Simulation summary

compound  symmetry  system  theory  mean nearest-neighbour distance [Å]  slab thickness d between the centres of the outermost atoms [Å]  shortest nearest-neighbor distance [Å]
intermetallic PdAl3  Pnma, no. 62  (100) surface, 16.8 Å thin film  r²SCAN  2.508  15.00  2.426